Computed values

The recoil ejection of GaCl from the surface of clean GaAs(110) surface after addition of 5.9 Cl/nm² (outward-normal kick to the whole GaCl group, 2 Ga-As and 1 Ga-Cl bonds to the surface, Ga 1.95 Å below the highest atom, 1.35 nm² cell, 0 K) was studied in r²SCAN, where its mean d_Ga-As to the surface prior to the kick equals 2.51 Å, its bond length d_Ga–Cl to the substrate before the impulse equals 2.37 Å, its intragroup Ga-Cl bond length before the kick equals 2.15 Å, its total Bader charge of the group before recoil equals 0.52 e, its net Bader charge of the kicked gallium atom prior to recoil equals 1.08 e and its average net atomic charge (Bader) per As atom bonded to it before the recoil is applied equals -0.25 e.